Calculated properties

Sc2YAlN4 (Cm) was studied in DFT-HSE06, where its energy relative to the P4mm order equals -40.32 meV/atom.